Q: What does ωB97M-V//ωB97X-D3(BJ) give for dissociative ionization of gaseous OsOCl into OsCl + O⁺ + 2 e⁻ by electron impact (remark: not checked against measurements)?
A: The thermodynamic energy threshold E_thr at 0 K is 19.63 eV.

Task: estimate the PBEsol on HSE06 geometries result for the nitrogen-tin pair (N_O–Sn_Si) in alpha-quartz SiO2 in P3_221, #154 (q = 0, S = 1/2, approximately C1 symmetry).
Answer: integrated spin density summed over all N sites 0.86 electrons, integrated spin density summed over all O sites 0.13 electrons, integrated spin density summed over all Si sites 0.01 electrons and integrated spin density summed over all Sn sites 0.00 electrons

Q: What does binary-encounter-Bethe (BEB) theory on Hartree-Fock orbitals with an ωB97M-V threshold give for gaseous ZrF(OH) (name: fluoro(hydroxo)zirconium) (remark: not checked against measurements; its ionization threshold is unsure; Hartree-Fock's electronic state may differ from DFT's; a ground state's spin is unsure)?
A: The total electron-impact ionization cross section Q_ion(50 eV) is 6.96 Å², the total electron-impact ionization cross section Q_ion(70 eV) is 7.42 Å², the total electron-impact ionization cross section Q_ion(100 eV) is 7.38 Å², the total electron-impact ionization cross section Q_ion(200 eV) is 6.14 Å², the total electron-impact ionization cross section Q_ion(500 eV) is 3.79 Å² and the total electron-impact ionization cross section Q_ion(1000 eV) is 2.35 Å².

Q: What does LDA on r²SCAN geometries give for slip by 1/2[1-10] on (111) in ScN in Fm-3m, #225 (remark: not checked against measurements)?
A: The unstable stacking energy, atoms relaxed only perpendicular to the fault plane is 2946 mJ/m².

Task: estimate the transition-state theory on ωB97M-V//r²SCAN+rVV10 result for H2 adsorbed on a full inhibitor layer of benzenethiol (bound by PhSH + NH2* → C6H5S* + NH3; 3.4 per nm²) on amorphous Si3N4 with 4.3×10¹⁴ cm⁻² NH2 and 4.3×10¹⁴ cm⁻² NH (1.16 nm² surface unit cell) (remark: r2SCAN+rVV10 missed its lab check on layers' densities and losses; one patch of a glass that a learned potential made; the slab has a lower form).
Answer: log10[k_des,mol (s⁻¹)] at 150 °C 12.7, log10[k_des,mol (s⁻¹)] at 250 °C 12.7, log10[k_des,mol (s⁻¹)] at 350 °C 12.7 and log10[k_des,mol (s⁻¹)] at 450 °C 12.7

Task: estimate the r²SCAN+rVV10 result for the reaction [C4H9O3P]H* + MoO2Cl2 → [C4H9O3P]MoOCl2(OH)* at a full inhibitor layer of butylphosphonic acid (bound by BuPO3H2 → PC4H10O3* + ½ H2; 5.6 per nm²) on bare TiN(100) (1.78 nm² cell).
Answer: shorter of the two reacting H-O distances at the TS 0.98 Å, larger reactive H-O separation at the transition state 1.74 Å and d(Mo–O) of the reacting pair at the TS 2.86 Å

Q: What does optB88-vdW//r²SCAN+rVV10 give for H2 adsorbed on Si(100)-(2×1), with one H on each dimer atom, carrying the product of Si-H* + RuCpEt(CO)2 → Si-RuEt(CO)2* + CpH (1.18 nm² cell) (remark: not checked against measurements; includes a rearrangement of the surface)?
A: The non-dissociative adsorption energy (negative if bound) is -0.69 eV.

Q: What does rev-vdW-DF2 give for solid Ga(iPr-guan)3 (molecular solid, P-1, 2 f.u. per primitive cell, assumed isostructural with the indium analogue) (remark: this method missed its lab check on differences between like compounds; this functional's sublimation energies depend on the pseudopotentials)?
A: The static sublimation energy without vibrational contributions is 150.8 kJ mol⁻¹, the latent heat of sublimation at 298 K, estimated by subtracting 2RT from the static energy is 145.8 kJ mol⁻¹, the E_coh (relative to isolated molecules at the in-crystal geometry) is 157.8 kJ mol⁻¹ and the negative of the monomer deformation energy in the crystal (−E_def) is -7.0 kJ mol⁻¹.

Q: What does r²SCAN+rVV10//rev-vdW-DF2 give for Al(C2H5)F(ads) → AlF(ads) + C2H5(ads) on mixed-terminated (Al/Ir) IrAl(110) (remark: this method puts whole depositions too far uphill)?
A: The surface reaction energy ΔE, each adsorbate in its own cell is -0.07 eV.

Task: estimate the r²SCAN+rVV10 result for wurtzite GaN alloyed with Sc at 16.7% of the cation sites ((0001)-oriented film at +1% biaxial strain, single Ga40Sc8N48 special quasirandom structure, monodomain) (remark: not checked against measurements).
Answer: elastic tensor component C11 306 GPa, elastic tensor component C12 129 GPa, elastic tensor component C13 111 GPa, elastic tensor component C33 288 GPa and elastic tensor component C44 88 GPa

Task: estimate the harmonic transition-state theory on optB88-vdW//rev-vdW-DF2 result for the decomposition of chemisorbed or physisorbed CH2C to surface-bound CHC and H on Co/Si-terminated CoSi2(110) (remark: the same calculation in rev-vdW-DF2 missed its lab check on barriers).
Answer: log₁₀ of the forward rate constant kf (s⁻¹) at 200 °C 0.0, log₁₀ of the forward rate constant kf (s⁻¹) at 300 °C 2.3, log₁₀ of the forward rate constant kf (s⁻¹) at 400 °C 3.9 and 300 °C reverse rate constant per site at unit coverages, log10(k/s⁻¹) 6.0

Q: What does ωB97M-V/SMD//B3LYP-D4 give for the third transition state in the aqueous cleavage of the V-O bond of VO(OH)2-OVO(OH)2 (a cluster model of V2O5) by H2O2 (keeping its O-O bond) (3 further explicit waters, etchant at 1 mol/L, a path on which the metal first binds the new group; at this point: V-O forms and H transfer)?
A: The Wiberg index of the scissile V–O bond to the leaving group is 0.96, the IAO-derived charge of the vanadium center is 1.49 e, the IAO charge on the leaving O is -0.73 e and the Wiberg index of the developing V···O bond is 0.10.

Q: What does r²SCAN+rVV10 give for (Ca, Si)-codoped w-AlN with Ca on 8.33% and Si on 8.33% of cation sites ((0001)-oriented film at +3% biaxial strain, single Al40Ca4Si4N48 special quasirandom structure, monodomain) (remark: not checked against measurements)?
A: The elastic tensor component C11 is 306 GPa, the elastic tensor component C12 is 97 GPa, the elastic tensor component C13 is 107 GPa, the elastic tensor component C33 is 261 GPa and the elastic tensor component C44 is 116 GPa.

Task: estimate the HSE06 (relaxed in HSE06) result for interstitial O in amorphous In-Ga-Zn oxide (In:Ga:Zn = 2:1:1) (remark: a learned potential made the glass; not checked against measurements, and a related check on crystals missed).
Answer: standard deviation among sites of the thermodynamic charge transition level (0/-2) 0.21 eV, standard deviation among sites of the thermodynamic charge transition level (0/-1) 0.31 eV, standard deviation among sites of the thermodynamic charge transition level (-1/-2) 0.25 eV, SD over sites of the (0/-2) CTL above the VBM 0.20 eV, SD over sites of the (0/-1) CTL above the VBM 0.30 eV and SD over sites of the (-1/-2) CTL above the VBM 0.25 eV

Task: estimate the PBEsol ΔSCF on r²SCAN+rVV10 geometries result for a surface Ru atom (bonded to 2 H and 9 Ru, and to C of the adsorbate; 0.2 Å above the adsorbate-free surface's top heavy atom) beside reacted CF2 (turned into CHF2 (with H from the slab, on Ru)) on Ru(0001), with a full layer of H in fcc hollows (coverage 0.99 per nm²) (remark: its lab check passed, but had no case like this; other products may be lower).
Answer: Ru 3d5/2 core-level binding energy (CLBE, Fermi-level reference, aligned to one measured peak) 279.85 eV and ruthenium 3d5/2 core-electron binding energy shift (ΔCEBE) from the same level in the substrate -0.14 eV

Q: What does r²SCAN give for an H atom (neighbours Zn at 1.71 Å (which has 3 O), Zn at 1.77 Å (4 O); nearest O at 2.44 and 2.63 Å) with the most spin in its sphere at an O vacancy holding two H (charge +1; as two H on metals; the missing O was bonded to 2 In and 1 Zn; nearest metals Zn at 1.8 Å, In at 2.1 Å, In at 2.2 Å, In at 3.2 Å and In at 3.4 Å) in amorphous In-Zn oxide (In:Zn = 1:1) (remark: a learned potential made the glass; the structure isn't a minimum in HSE06; this form is never the stable one in HSE06)?
A: The s-channel spin population in the atom's projector augmented-wave sphere is 0.136 electrons.